Computed values

- tetragonal P42/nmc phase of Hf₀.₅Zr₀.₅O₂ with W substituting on 12.5% of the cation sublattice, charge-balanced by vacancies on 6.25% of the cation sites, stress-free, one quasi-random Zr14Hf12W4O64 cell: r²SCAN+rVV10 (remark: the tetragonal cell is distorted, and is tetragonal only on average) mean net Bader charge of W 3.11 e, mean net Bader charge of Hf 2.74 e, mean net Bader charge of Zr 2.69 e, mean net Bader charge of O -1.30 e